Simulation summary

* Ba1 Bi2 Pd1 (Cmcm): HISS lowest ω_opt(Γ) (< 0 if imaginary) 21.38 cm^-1
* tricobalt nitride (Co3N) (P6_322), spin polarisation off: LAK (remark: doubtful: it includes the strain energy of another functional's geometry) energy difference ΔE relative to the calculation started from ferromagnetic (FM) order 348.4 meV per Co atom
* CrV3P4 (Pm), -2% biaxial strain in the (001) plane: r2SCAN meta-GGA first-shell P bond distance (max.) 2.672 Å, ε_⊥ (normal to the (001) plane) 1.279 %
* Al2 As3 Na2 (P2_1/c), (010)-plane biaxial strain: -1.2%: HISS computed E_g 2.14 eV
* Ta3NbW2C3 (P3m1): BEEF-vdW average DOS within approximately ±0.2 eV of the Fermi level 0.361 states/eV per atom
* Au4 Ga1 Ni1 (Cmmm): MACE-MPA-0 (machine-learned potential) (remark: without LO-TO splitting) top zone-centre optical mode 165 cm^-1
* As1 Mg6 Pb1 Pd8 (P2/m): r2SCAN meta-GGA average nearest-neighbor distance at the 8-coordinate Pb site 2.839 Å
* tellurium (Te) (P3_121), strained +1.8% in shear between [11-20] and [1-100]: HSE06 hybrid DFT computed smallest direct gap 1.007 eV, E_strain 0.271 meV per atom, shear stress 0.145 GPa [measured: unstrained Te (P3121): band gap = 0.33 eV (298 K)]